When orthorhombic NaLi2Bi (Immm) is calculated with DFT-PBEsol, the ΔH_f is -0.52 eV per atom.